KPO2F2 (Pnma) by HSE → theoretical E_gap 7.38 eV
orthorhombic LiSrBS3 (Pnma) by HSE → theoretical E_gap 3.42 eV
rhombohedral Ca2InTaO6 (R3) by HSE → theoretical E_gap 5.78 eV
tetragonal Hf3Si2 (P4/mbm) by r²SCAN+rVV10 → theoretical E_gap 0.00 eV
trigonal AlSiTe3 (P-31m) by HSE06+D3 → theoretical E_gap 1.50 eV
trigonal Fe5Si (P-3m1) by r²SCAN → theoretical E_gap 0.00 eV
V6MnGe (P4/mmm) by r²SCAN → theoretical E_gap 0.00 eV
NdFe6Ga6 (Immm) by r²SCAN (remark: 4f levels left out) → theoretical E_gap 0.00 eV
orthorhombic SiTeS (Pbam) by HSE → theoretical E_gap 2.53 eV
cubic Cs2SiH6 (Fm-3m) by HSE → theoretical E_gap 3.41 eV
orthorhombic Sn3SbTe2 (Immm) by r²SCAN+rVV10 → theoretical E_gap 0.00 eV
tetragonal La6Ge3N2 (I4/mmm) by r²SCAN → theoretical E_gap 0.00 eV
rhombohedral Lu6WO12 (R-3) by HSE → theoretical E_gap 4.28 eV
cubic aluminum antimonide by an optimally tuned hybrid with spin-orbit coupling → theoretical E_gap 1.68 eV; vs measured: band gap = 1.63 eV (300 K, bulk)
orthorhombic ScGeTe4 (Cmc2_1) by HSE → theoretical E_gap 0.00 eV
tetragonal CsLa2Ti2NbO10 (P4mm) by an optimally tuned hybrid with spin-orbit coupling → theoretical E_gap 3.90 eV; vs measured: CsLa2Ti2NbO10 (Dion-Jacobson layered perovskite, P4/mmm): optical gap = 3.85 eV (powder, direct-gap Tauc plot, slightly oxygen-deficient, UV-vis reflectance Tauc plot)
hexagonal La2Si3O9 (P6_3/m) by DD-r²SCANH with spin-orbit coupling → theoretical E_gap 7.87 eV
orthorhombic perovskite yttrium cobaltite by HSE → theoretical E_gap 3.17 eV
tetragonal LiTlS (P4/nmm) by HSE → theoretical E_gap 1.51 eV
monoclinic Mg3TeSe2 (Cc) by evGW0 → theoretical E_gap 4.27 eV
orthorhombic ordered In0.5Ga0.5O (Ima2) by DD-r²SCANH with spin-orbit coupling → theoretical E_gap 0.98 eV
olivine-type CaMgGeO4 by HSE → theoretical E_gap 5.56 eV
tetragonal ZrCu4Si2 (P4_2/mnm) by revTPSS → theoretical E_gap 0.00 eV
AgHg2InS4 (Cm) by HSE → theoretical E_gap 0.67 eV